interstitial hydrogen near the interface of amorphous SiO<sub>2</sub> on (010) β-Ga<sub>2</sub>O<sub>3</sub>, 0.0 Å into the β-Ga2O3 from interface 2, bonded to 1 O at charge +1, bonded to 1 Ga at charge -1 by DFT (r2SCAN) (remark: one site in one model; shallow levels aren't counted) -> stable charge across the gap of β-Ga2O3 1 e